Simulation summary

r2SCAN meta-GGA run on omega-Zr [P6/mmm] finished: ε″ (interband, 0.5 eV) = 61, ε″ (interband, 0.75 eV) = 50, ε″ (interband, 1 eV) = 39, ε″ (interband, 1.25 eV) = 34, ε″ (interband, 1.5 eV) = 29, ε″ (interband, 2 eV) = 26
r2SCAN meta-GGA run on Zn3Ir2La3 [Cmcm, orthorhombic] finished: ε″ (interband, 0.5 eV) = 83, ε″ (interband, 0.75 eV) = 47, ε″ (interband, 1 eV) = 32, ε″ (interband, 1.25 eV) = 26, ε″ (interband, 1.5 eV) = 22, ε″ (interband, 2 eV) = 20
r2SCAN meta-GGA run on Al3ZnMg2 [R-3m, rhombohedral] finished: ε″ (interband, 0.5 eV) = 104, ε″ (interband, 0.75 eV) = 74, ε″ (interband, 1 eV) = 53, ε″ (interband, 1.25 eV) = 40, ε″ (interband, 1.5 eV) = 36, ε″ (interband, 2 eV) = 27
r2SCAN meta-GGA run on GaHfGe [Cmcm, orthorhombic] finished: ε″ (interband, 3 eV) = 21, ε″ (interband, 5 eV) = 13